Computed values

DD-RSH-CAM run on ZrSiO4 (I41/amd), Gd on Si's site finished: distance from the Gd atom to its nearest neighbour, O (charge +3) = 2.02 Å, displacement of the Gd atom from the lattice site (charge +3) = 1.53 Å, distance from the Gd atom to its nearest neighbour, O (charge +2) = 2.06 Å, displacement of the Gd atom from the lattice site (charge +2) = 1.38 Å, distance from the Gd atom to its nearest neighbour, O (charge +1) = 2.04 Å, displacement of the Gd atom from the lattice site (charge +1) = 0.67 Å
transition-state theory on optB88-vdW//r²SCAN+rVV10 run on pristine Cu(111), reaction Ru(EtCp)2 → C14H17Ru* + H* (by C-H scission; Ru(EtCp)2 = bis(ethylcyclopentadienyl)ruthenium) at a full inhibitor layer of butanethiol (bound by BuSH → C4H9S* + ½ H2; 6.1 per nm²), surface cell area 1.48 nm², p = 10 Pa (remark: not checked against measurements; a surface atom is drawn up, over an unknown barrier; from a constrained structure, not a true saddle; the final products' energy is unknown; with estimated vibrations) finished: log10 of the net rate per site in s⁻¹, ignoring competing reactions (150 °C) = -29.5, log10 of the net rate per site in s⁻¹, ignoring competing reactions (250 °C) = -24.0, log10 of the net rate per site in s⁻¹, ignoring competing reactions (350 °C) = -20.2
ωB97M-V//r²SCAN+rVV10 run on Si(OEt)4 adsorbed on bare MgO(100), adsorbed as the whole molecule, 0.71 per square nanometre (remark: not checked against measurements) finished: adsorption energy (negative if bound) = -2.25 eV
RPBE//rev-vdW-DF2 run on CH₃C(CH₂)C(CH₂)(CH₃)O* + O* -> CH₃C(CH)C(CH₂)(CH₃)O* + OH* on Ru (0001) (remark: not checked against measurements) finished: reaction energy (each species adsorbed separately) = 0.51 eV
PBE0-D3(BJ)//ωB97X-D3(BJ) run on gas-phase oxidative addition of H₂ to Pt(CH₃)₂(CO)₂ to form PtH₂(CH₃)₂(CO)₂ (remark: the same calculation in ωB97M-V missed its lab check on activation energies) finished: activation enthalpy at 298 K (from separated reactants, singlet path) = 105.2 kJ/mol
r²SCAN+rVV10 run on β-Si3N4(0001) with 6.0 NH2 and 6.0 NH per nm², band of the C-O stretch of CO bonded to Mo (the lower in wavenumber of 2 such; 4 modes per cell) at the reacting site after the step Mo(CO)6 → Mo(CO)5* + CO, 1.5 nm² cell (remark: the product may have lower forms) finished: mean length of the stretching bonds = 1.152 Å, Cartesian force constant between the bond's two atoms (along the bond) = 99.2 eV/Å²
RPBE//rev-vdW-DF2 run on CH₂CHCH₂ overlayer on NiSi(010) (mixed Ni/Si termination, b < a < c), A = 1.16 nm² (remark: not checked against measurements; the surface itself rearranges) finished: mean formation energy per adsorbate (1.7 per nm², against CH4(g) and H2(g)) = 2.73 eV
scalar-relativistic r²SCAN run on hafnium–bismuth neutral-atom pair in isolation, lowest electronic state found, positive when Bi carries the partial positive charge finished: dipole moment (1 Å apart) = -4.80 D, dipole moment (1.1 Å apart) = -1.70 D, dipole moment (1.2 Å apart) = -2.16 D, dipole moment (1.3 Å apart) = -2.35 D, dipole moment (1.4 Å apart) = -2.25 D, dipole moment (1.5 Å apart) = -0.73 D
detailed balance with unit sticking on rev-vdW-DF2 run on SiO on δ-Ni₂Si(100), Ni-terminated, in the b < a < c axis setting (remark: this method missed its lab check on binding energies) finished: log10 of the desorption rate constant in s⁻¹ (200 °C) = -9.2, log10 of the desorption rate constant in s⁻¹ (300 °C) = -4.7, log10 of the desorption rate constant in s⁻¹ (400 °C) = -1.6
PBEsol on r²SCAN geometries run on added Cu atom in a-Si₂N₂O, mean of per-cell minimum-energy sites (remark: not checked against measurements; a learned potential made the glass; the guest binds to a flaw of the glass in some cells; inside a band) finished: transition level above valence band (+2/+1) = -0.82 eV
LC-ωPBE-D3(BJ)/SMD//B3LYP-D4 run on the aqueous cleavage of the Si-N bond of Si(NH2)2F-NHSiH3 (a cluster model of silicon nitride) by H3PO4, 3 further explicit waters, etchant at 1 mol/L, associative path (remark: this method missed its lab check; the change with temperature is unreliable; probably overstates the barrier, as another protonated group would leave first; ωB97M-V's Si-N barriers are far below those from measured etch rates) finished: log10 of the Eyring rate per bond in s⁻¹ (80 °C, 1 mol/L of etchant) = 8.1, log10 of the Eyring rate per bond in s⁻¹ (160 °C, 1 mol/L of etchant) = 9.0
r²SCAN-D4/SMD//B3LYP-D4 run on the aqueous oxidation of the Ge-Si bond of Ge(OSiH3)(SiH3)2-SiH3 (a cluster model of SiGe under its native oxide) by peracetic acid, 3 further explicit waters, etchant at 1 mol/L, multistep oxidation (remark: this method missed its lab check) finished: Gibbs energy of the reactant complex relative to the separated reactants (25 °C) = 19.9 kJ/mol, Gibbs energy of the first transition state relative to the separated reactants (Si-O forms and H transfer, 25 °C) = 71.3 kJ/mol, Gibbs energy of the intermediate relative to the separated reactants (with the bond whole, 25 °C) = 56.7 kJ/mol, Gibbs energy of the second transition state relative to the separated reactants (Ge-O forms, Ge-Si breaks, O-O breaks and H transfer, 25 °C) = 46.9 kJ/mol, Gibbs energy of the product complex relative to the separated reactants (25 °C) = -411.9 kJ/mol